Calculated properties

HISS run on La4Sn3PbO4 (#107) finished: energy relative to the composition-weighted average of LaSnO and LaPbO in their P4/nmm forms = 1.845 meV per atom